Simulation summary

1. AuInTe$_2$ [R3m]: MACE-MPA-0 (machine-learned potential) elastic tensor component C$_{11}$ 72.62 GPa, elastic tensor component C$_{12}$ 49.10 GPa, elastic tensor component C$_{13}$ 11.56 GPa, elastic tensor component C$_{33}$ 32.50 GPa, elastic tensor component C$_{44}$ -2.20 GPa
2. PbZn$_3$Se$_4$ [P$\bar{4}$3m]: MACE-MPA-0 (machine-learned potential) elastic tensor component C$_{11}$ 52.92 GPa, elastic tensor component C$_{12}$ 37.88 GPa, elastic tensor component C$_{44}$ -11.47 GPa
3. Cu$_3$Ir$_4$Pb$_2$ [P$\bar{3}$m1]: MACE-MPA-0 (machine-learned potential) elastic tensor component C$_{11}$ 243.3 GPa, elastic tensor component C$_{12}$ 172.0 GPa, elastic tensor component C$_{13}$ 139.9 GPa, elastic tensor component C$_{33}$ 243.8 GPa, elastic tensor component C$_{44}$ -23.08 GPa
4. Sc$_3$O$_4$Br [P4/mmm]: DFT (PBEsol) (remark: doubtful: the cell is unstable against strain in DFT) elastic tensor component C$_{11}$ 228.2 GPa, elastic tensor component C$_{12}$ 92.61 GPa, elastic tensor component C$_{13}$ 19.24 GPa, elastic tensor component C$_{33}$ 108.3 GPa, elastic tensor component C$_{44}$ -13.52 GPa
5. SrSnN2 [I-42d]: DFT (PBEsol) (remark: doubtful: the cell is unstable against strain in DFT) elastic tensor component C$_{11}$ 225.6 GPa, elastic tensor component C$_{12}$ 65.57 GPa, elastic tensor component C$_{13}$ 67.69 GPa, elastic tensor component C$_{33}$ 74.83 GPa, elastic tensor component C$_{44}$ 48.60 GPa
6. Al2ScZn [F-43m]: PET-OMat-S (machine-learned potential) (remark: doubtful: the cell is unstable against strain in DFT) elastic tensor component C$_{11}$ 51.58 GPa, elastic tensor component C$_{12}$ 77.23 GPa, elastic tensor component C$_{44}$ 33.29 GPa
7. Ca$_2$SrCl$_6$ [P$\bar{6}$2m]: DFT (PBEsol) (remark: doubtful: the cell is unstable against strain in DFT) elastic tensor component C$_{11}$ 32.00 GPa, elastic tensor component C$_{12}$ 79.44 GPa, elastic tensor component C$_{13}$ 30.99 GPa, elastic tensor component C$_{33}$ 59.52 GPa, elastic tensor component C$_{44}$ 23.24 GPa
8. ZrTa$_2$C [P6$_3$/mmc]: PET-OMat-S (machine-learned potential) elastic tensor component C$_{11}$ 153.2 GPa, elastic tensor component C$_{12}$ 256.6 GPa, elastic tensor component C$_{13}$ 90.62 GPa, elastic tensor component C$_{33}$ 294.4 GPa, elastic tensor component C$_{44}$ 21.32 GPa
9. Al$_2$AuZn$_3$ [R$\bar{3}$m]: MACE-MPA-0 (machine-learned potential) (remark: doubtful: the cell is unstable against strain in DFT) elastic tensor component C$_{11}$ 86.75 GPa, elastic tensor component C$_{12}$ 55.33 GPa, elastic tensor component C$_{13}$ 75.21 GPa, elastic tensor component C$_{33}$ 92.32 GPa, elastic tensor component C$_{44}$ 12.40 GPa
10. Ca2ScRuO6 [No. 225]: DFT (PBEsol) (remark: not the ground state; doubtful) elastic tensor component C$_{11}$ 337.8 GPa, elastic tensor component C$_{12}$ 80.63 GPa, elastic tensor component C$_{44}$ -46.99 GPa
11. CuNbO3 [R-3]: MACE-MPA-0 (machine-learned potential) (remark: doubtful: the cell is unstable against strain in DFT) elastic tensor component C$_{11}$ 219.2 GPa, elastic tensor component C$_{12}$ 127.2 GPa, elastic tensor component C$_{13}$ 66.22 GPa, elastic tensor component C$_{33}$ 114.9 GPa, elastic tensor component C$_{44}$ -5.02 GPa
12. AgCoP [F$\bar{4}$3m]: MACE-MPA-0 (machine-learned potential) elastic tensor component C$_{11}$ 195.8 GPa, elastic tensor component C$_{12}$ 81.95 GPa, elastic tensor component C$_{44}$ -2.78 GPa
13. BaSWO$_6$ [P3]: r2SCAN meta-GGA elastic tensor component C$_{11}$ 72.69 GPa, elastic tensor component C$_{12}$ 89.35 GPa, elastic tensor component C$_{13}$ 37.13 GPa, elastic tensor component C$_{33}$ 43.28 GPa, elastic tensor component C$_{44}$ 22.42 GPa
14. Sr$_2$PdZn [R3m]: PET-OMat-S (machine-learned potential) elastic tensor component C$_{11}$ 49.80 GPa, elastic tensor component C$_{12}$ 22.05 GPa, elastic tensor component C$_{13}$ -0.31 GPa, elastic tensor component C$_{33}$ 1.08 GPa, elastic tensor component C$_{44}$ 0.05 GPa
15. AuAgZnIn [F-43m]: PET-OMAD-S (machine-learned potential) elastic tensor component C$_{11}$ 90.65 GPa, elastic tensor component C$_{12}$ 99.08 GPa, elastic tensor component C$_{44}$ 12.23 GPa
16. Nb$_2$MoAu [Fm$\bar{3}$m]: MACE-MPA-0 (machine-learned potential) (remark: doubtful: the cell is unstable against strain in DFT) elastic tensor component C$_{11}$ 163.6 GPa, elastic tensor component C$_{12}$ 192.6 GPa, elastic tensor component C$_{44}$ 36.48 GPa
17. VRh [Pm-3m]: optPBE-vdW (remark: doubtful: the cell is unstable against strain in DFT) elastic tensor component C$_{11}$ 146.3 GPa, elastic tensor component C$_{12}$ 228.7 GPa, elastic tensor component C$_{44}$ 84.89 GPa
18. TaAu$_2$ [I4/mmm]: HSE06 hybrid DFT (remark: doubtful: the cell is unstable against strain in DFT) elastic tensor component C$_{11}$ 178.5 GPa, elastic tensor component C$_{12}$ 239.3 GPa, elastic tensor component C$_{13}$ 197.0 GPa, elastic tensor component C$_{33}$ 206.3 GPa, elastic tensor component C$_{44}$ 93.85 GPa
19. MgAcSnBr [R$\bar{3}$m]: SevenNet-0+D3(BJ) (machine-learned potential) elastic tensor component C$_{11}$ 48.52 GPa, elastic tensor component C$_{12}$ 32.06 GPa, elastic tensor component C$_{13}$ 27.69 GPa, elastic tensor component C$_{33}$ 43.26 GPa, elastic tensor component C$_{44}$ 11.15 GPa
20. ordered In$_{0.5}$Al$_{0.5}$Ge [P4/mmm]: BEEF-vdW (remark: doubtful: the cell is unstable against strain in DFT) elastic tensor component C$_{11}$ 28.13 GPa, elastic tensor component C$_{12}$ 54.02 GPa, elastic tensor component C$_{13}$ 28.96 GPa, elastic tensor component C$_{33}$ 42.32 GPa, elastic tensor component C$_{44}$ 14.75 GPa
21. LiLaNBr [R3m]: PET-OMAD-S+D3(BJ) (machine-learned potential) elastic tensor component C$_{11}$ 93.11 GPa, elastic tensor component C$_{12}$ 46.45 GPa, elastic tensor component C$_{13}$ 21.72 GPa, elastic tensor component C$_{33}$ 78.88 GPa, elastic tensor component C$_{44}$ -1.22 GPa
22. LuNbS4 [No. 88]: DFT (PBEsol) (remark: doubtful: the cell is unstable against strain in DFT) elastic tensor component C$_{11}$ 102.4 GPa, elastic tensor component C$_{12}$ 84.58 GPa, elastic tensor component C$_{13}$ 46.81 GPa, elastic tensor component C$_{33}$ 93.93 GPa, elastic tensor component C$_{44}$ -3.37 GPa
23. TiTaWRu$_3$ [P3m1]: PET-MAD-S 1.6 (machine-learned potential) (remark: doubtful: the cell is unstable against strain in DFT) elastic tensor component C$_{11}$ 281.1 GPa, elastic tensor component C$_{12}$ 173.2 GPa, elastic tensor component C$_{13}$ 152.6 GPa, elastic tensor component C$_{33}$ 296.4 GPa, elastic tensor component C$_{44}$ 19.41 GPa
24. GaSbO3 [R3m]: DFT (PBEsol) (remark: doubtful: the cell is unstable against strain in DFT) elastic tensor component C$_{11}$ 215.7 GPa, elastic tensor component C$_{12}$ 106.2 GPa, elastic tensor component C$_{13}$ 26.43 GPa, elastic tensor component C$_{33}$ 159.5 GPa, elastic tensor component C$_{44}$ 11.52 GPa
25. lucabindiite (KAs$_4$O$_6$Cl): DFT (PBEsol) elastic tensor component C$_{11}$ 143.5 GPa, elastic tensor component C$_{12}$ 57.83 GPa, elastic tensor component C$_{13}$ 7.58 GPa, elastic tensor component C$_{33}$ 34.58 GPa, elastic tensor component C$_{44}$ -2.35 GPa
26. Cd$_5$Ag [P4/mmm]: MACE-MPA-0 (machine-learned potential) elastic tensor component C$_{11}$ 50.11 GPa, elastic tensor component C$_{12}$ 43.30 GPa, elastic tensor component C$_{13}$ 35.70 GPa, elastic tensor component C$_{33}$ 55.46 GPa, elastic tensor component C$_{44}$ -4.21 GPa
27. CuBiSe$_2$ [R3m]: PET-OMat-S (machine-learned potential) elastic tensor component C$_{11}$ 71.33 GPa, elastic tensor component C$_{12}$ 33.02 GPa, elastic tensor component C$_{13}$ 2.37 GPa, elastic tensor component C$_{33}$ 5.42 GPa, elastic tensor component C$_{44}$ -0.12 GPa
28. Ba2SbO6 [Fm-3m]: DFT (PBEsol) elastic tensor component C$_{11}$ 69.03 GPa, elastic tensor component C$_{12}$ 38.06 GPa, elastic tensor component C$_{44}$ -2.16 GPa
29. LiAuTe$_2$ [P3m1]: SevenNet-l3i5 (machine-learned potential) elastic tensor component C$_{11}$ 32.18 GPa, elastic tensor component C$_{12}$ 60.81 GPa, elastic tensor component C$_{13}$ 18.06 GPa, elastic tensor component C$_{33}$ 62.43 GPa, elastic tensor component C$_{44}$ -70.09 GPa
30. HgPb$_3$Se$_3$Te [R3m]: MACE-MPA-0 (machine-learned potential) elastic tensor component C$_{11}$ 39.92 GPa, elastic tensor component C$_{12}$ 34.59 GPa, elastic tensor component C$_{13}$ 10.03 GPa, elastic tensor component C$_{33}$ 15.21 GPa, elastic tensor component C$_{44}$ 7.87 GPa
31. Ba3OSe2 [P-3m1]: SevenNet-0 (machine-learned potential) elastic tensor component C$_{11}$ 53.78 GPa, elastic tensor component C$_{12}$ 50.53 GPa, elastic tensor component C$_{13}$ 29.10 GPa, elastic tensor component C$_{33}$ 55.51 GPa, elastic tensor component C$_{44}$ 20.91 GPa
32. Rh$_2$CuAl$_3$ [P$\bar{3}$m1]: PET-OMat-S (machine-learned potential) elastic tensor component C$_{11}$ 260.3 GPa, elastic tensor component C$_{12}$ 128.3 GPa, elastic tensor component C$_{13}$ 99.22 GPa, elastic tensor component C$_{33}$ 285.1 GPa, elastic tensor component C$_{44}$ 28.58 GPa